Simulation summary

Formula, Space group, Case, Functional, WF [eV]
tetragonal W3Mo(110), P4/mmm, a half-occupied layer of WMo termination above 2 W, r2SCAN meta-GGA, 3.0
Ni2NbAl, Fm-3m, "(110) surface, ending in Ni2NbAl over Ni2NbAl", r2SCAN meta-GGA, 4.3